Computed values

Zr2TiC3 (space group P-3m1, trigonal); r2SCAN; shear modulus 172 GPa; Young's modulus 416 GPa
YAlO3 (space group Pnma); HSE06; calculated least direct gap 7.37 eV